Calculated properties

orthorhombic BPS$_4$ in I222 by r2SCAN -> n (E ∥ a) 2.405, refractive index n$_b$ (E ∥ b) 1.891, refractive index for polarisation parallel to the c-axis 1.961
CdZnTeSe in Cc by r2SCAN and r2SCAN+rVV10 -> refractive index for light polarized at θ = 38° from z and φ = 180° from x 2.658, refractive index n$_b$ (E ∥ b) 2.684, refractive index for light polarized at θ = 52° from z and φ = 0° from x 2.693
La5GaSe8 in I-4 by r2SCAN -> refractive index n$_⊥$ for polarisation normal to c 3.022, refractive index for polarisation parallel to the c-axis 2.970
CaAgRhF6 in P42nm by r2SCAN -> refractive index n$_⊥$ for polarisation normal to c 1.694, refractive index for polarisation parallel to the c-axis 1.696
orthorhombic CaYAl$_3$O$_7$ in Cmm2 by r2SCAN -> n (E ∥ a) 1.771, refractive index n$_b$ (E ∥ b) 1.742, refractive index for polarisation parallel to the c-axis 1.746
monoclinic Tl$_2$CuAsO$_4$ in P2$_1$ by r2SCAN -> refractive index for light polarized at θ = 29° from z and φ = 0° from x 2.145, refractive index for light polarized at θ = 61° from z and φ = 180° from x 2.198, refractive index n$_b$ (E ∥ b) 2.211
MgGeSb2 in I-42d by r2SCAN and r2SCAN+rVV10 -> refractive index n$_⊥$ for polarisation normal to c 3.552, refractive index for polarisation parallel to the c-axis 3.716
SrMgSi2P4 in I-4 by r2SCAN -> refractive index n$_⊥$ for polarisation normal to c 3.049, refractive index for polarisation parallel to the c-axis 2.873
γ-zirconium phosphate (Zr(H$_2$PO$_4$)(PO$_4$)·2H$_2$O) by r2SCAN and r2SCAN+rVV10 -> refractive index for light polarized at θ = 1° from z and φ = 0° from x 1.556, refractive index n$_b$ (E ∥ b) 1.572, refractive index for light polarized at θ = 89° from z and φ = 180° from x 1.617
orthorhombic SnB$_4$S$_7$ in Pmn2$_1$ by r2SCAN -> n (E ∥ a) 2.746, refractive index n$_b$ (E ∥ b) 2.662, refractive index for polarisation parallel to the c-axis 2.569
gamma-GaSe in R3m by r2SCAN and r2SCAN+rVV10 -> refractive index n$_⊥$ for polarisation normal to c 2.726, refractive index for polarisation parallel to the c-axis 2.393; vs experiment: GaSe (phase not stated): refractive index = 2.899 (at 1150 nm, in the basal plane), refractive index = 2.46 (single crystal, at 3000 nm, along c)
tetragonal ordered Sn$_{0.5}$Ge$_{0.5}$O$_2$ in I4$_1$md by r2SCAN -> refractive index n$_⊥$ for polarisation normal to c 2.005, refractive index for polarisation parallel to the c-axis 2.088
BaGa2SiSe6 in P1 by r2SCAN and r2SCAN+rVV10 -> refractive index for light polarized at θ = 52° from z and φ = −163° from x 2.463, refractive index for light polarized at θ = 61° from z and φ = −47° from x 2.468, refractive index for light polarized at θ = 51° from z and φ = 69° from x 2.554
monoclinic BaMg$_2$Al$_2$N$_4$ in Cm by r2SCAN -> refractive index n$_b$ (E ∥ b) 2.235, refractive index for light polarized at θ = 10° from z and φ = 0° from x 2.287, refractive index for light polarized at θ = 80° from z and φ = 180° from x 2.303
tetragonal AgAlSiTe$_4$ in I$\bar{4}$ by r2SCAN -> refractive index n$_⊥$ for polarisation normal to c 2.947, refractive index for polarisation parallel to the c-axis 2.949
triclinic ordered CuIn$_{0.5}$Al$_{0.5}$Se$_{1.5}$S$_{0.5}$ in P1 by r2SCAN -> refractive index for light polarized at θ = 37° from z and φ = −146° from x 2.816, refractive index for light polarized at θ = 76° from z and φ = −36° from x 2.839, refractive index for light polarized at θ = 57° from z and φ = 63° from x 2.865
orthorhombic ordered Mg$_{0.5}$Hg$_{0.5}$Te in Pmn2$_1$ by r2SCAN -> n (E ∥ a) 2.887, refractive index n$_b$ (E ∥ b) 2.750, refractive index for polarisation parallel to the c-axis 2.759
monoclinic SrHfSi2O7 in C2 by r2SCAN -> refractive index for light polarized at θ = 19° from z and φ = 180° from x 1.741, refractive index n$_b$ (E ∥ b) 1.774, refractive index for light polarized at θ = 71° from z and φ = 0° from x 1.788
hexagonal MoSeS in P$\bar{6}$m2 by r2SCAN and r2SCAN+rVV10 -> refractive index n$_⊥$ for polarisation normal to c 3.940, refractive index for polarisation parallel to the c-axis 2.524
monoclinic ordered RuAs$_{0.5}$P$_{1.5}$ in Pm by r2SCAN -> refractive index n$_b$ (E ∥ b) 3.950, refractive index for light polarized at θ = 83° from z and φ = 0° from x 4.307, refractive index for light polarized at θ = 7° from z and φ = 180° from x 4.472
trigonal W$_2$MoSe$_4$S$_2$ in P3m1 by r2SCAN and r2SCAN+rVV10 -> refractive index n$_⊥$ for polarisation normal to c 3.767, refractive index for polarisation parallel to the c-axis 2.317
tetragonal ordered ZnTe$_{0.5}$S$_{0.5}$ in P$\bar{4}$m2 by r2SCAN -> refractive index n$_⊥$ for polarisation normal to c 2.595, refractive index for polarisation parallel to the c-axis 2.591
orthorhombic SrPbSiO$_4$ in P2$_1$2$_1$2$_1$ by r2SCAN -> n (E ∥ a) 1.952, refractive index n$_b$ (E ∥ b) 1.953, refractive index for polarisation parallel to the c-axis 1.987
tetragonal NbOBr$_3$ in P$\bar{4}$2$_1$m by r2SCAN and r2SCAN+rVV10 -> refractive index n$_⊥$ for polarisation normal to c 2.158, refractive index for polarisation parallel to the c-axis 2.139